{"formula": "bare ruthenium(0001)", "case": "reaction [C2H3O2]* + AlMe3 → Me* + [C2H3O2]AlMe2* (AlMe3 = trimethylaluminium) at a full inhibitor layer of acetic acid (bound by AcOH → C2H3O2* + ½ H2; 7.6 per nm²), slab cell with a surface area of 1.57 nm²", "xc": "r²SCAN+rVV10", "interatomic distance between the reacting aluminum and oxygen atoms at the transition state [Å]": 3.08, "interatomic distance between the reacting aluminum and carbon atoms at the transition state [Å]": 2.12, "interatomic distance between the reacting carbon and ruthenium atoms at the transition state [Å]": 3.49, "interatomic distance between the reacting oxygen and ruthenium atoms at the transition state [Å]": 2.16}